Crystal	Space group	Case	Functional	Remark	Seebeck coefficient at 900 K (doping 1e+18 per cm³) [μV/K]	Seebeck coefficient at 900 K (doping 1e+19 per cm³) [μV/K]	Seebeck coefficient at 900 K (doping 1e+20 per cm³) [μV/K]	Seebeck coefficient at 900 K (doping 1e+21 per cm³) [μV/K]
TeS2	C2, #5	n-type carriers	r2SCAN+SOC	The undoped crystal's own electrons and holes change the coefficient by 10 μV/K or more up to 10¹⁸ per cm³ at 900 K, and the second set's often at heavier doping and lower temperature too. Those values hang on the gap, and on giving electrons and holes the same relaxation time. r2SCAN usually makes a gap too narrow. HSE06 gives these bands a gap of 1.77 eV	-688	-506	-314	-153